Computed values

Calculations on tetragonal BaNi2Sn2O7 (#139) with HSE06 yield a calculated smallest direct gap of 3.03 eV and a calculated band gap with SOC of 2.99 eV.
Calculations on triclinic C7H7ClO4 (#2) with HSE06 yield a calculated smallest direct gap of 3.80 eV and a calculated band gap with SOC of 3.62 eV.